Within r2SCAN meta-GGA, the (111) surface of Rb3Sc(BO3)2 (Fd-3m, No. 227) is found to have a specific surface energy of 0.44 J m⁻².
Within r2SCAN meta-GGA, the (321) surface of LuNi7O12 (Im-3, No. 204) is found to have a specific surface energy of 1.55 J m⁻².